Computed values

With r2SCAN, we obtain for YCu₄(0 0 1) (I4/mmm) (t_film = 4.4 Å) a work function of 3.3 eV.